Crystal; Space group; System; Theory; Remark; Surface energy [J/m2]
Zr₃Ni(100); Cmcm, #63; 8.0 Å thick film; EAM (force field); -; 1.81
CaPtP(001); P2₁3, #198; 9.3 Å thick film; GGA-PBEsol; -; 1.11
alpha-VIr; Cmmm; (100) surface, 11.5 Å film; DFT-LDA; doubtful: it includes the strain energy of another functional's geometry; 3.80
Ti₄Mo(100); I4/m, #87; 7.2 Å thick film; HSE; doubtful: it includes the strain energy of another functional's geometry; 2.51
Y₂RuIn₃(101̄0); P6₃/mmc, #194; 5.0 Å thick film; r²SCAN+SOC; doubtful: it includes the strain energy of another functional's geometry; 1.06
Zr₄CoPt(100); I422, #97; 13.0 Å thick film; SOGGA; doubtful: it includes the strain energy of another functional's geometry; 2.13
Y₃ScIr₄(110); P4/mmm, #123; 4.6 Å thick film; PET-OMat-S (machine-learned potential); -; 1.29
MgZr₃N₄(100); I4/mmm, #139; 9.0 Å thick film; HISS; doubtful: it includes the strain energy of another functional's geometry; 1.49
ScHf₂Rh₄Zn(101̄0); R3̄m, #166; 6.4 Å thick film; HSE12s; doubtful: it includes the strain energy of another functional's geometry; 2.04
Cd₅S₃SeTe(100); Imm2, #44; 6.4 Å thick film; HSE; -; 0.35
Sr₂PdO₄(010); Pbam, #55; 4.9 Å thick film; OFR2; doubtful: it includes the strain energy of another functional's geometry; 1.60
Ag₃BrI₂(100); Imm2, #44; 11.3 Å thick film; r²SCAN+D4; -; 0.18
Hf₃Fe₂Cu(110); P4/mmm, #123; 8.7 Å thick film; r²SCAN+rVV10; -; 2.41
MgCuP(101̄0); P6₃mc, #186; 13.7 Å thick film; r²SCAN+rVV10; -; 1.52
La4InGa2; R-3m; (10-11) surface, 13.4 Å film; mBEEF; doubtful: it includes the strain energy of another functional's geometry; 0.78
Mg5Zn4; I4/mmm; (100) surface, 4.4 Å film; DFT-LDA; doubtful: it includes the strain energy of another functional's geometry; 0.86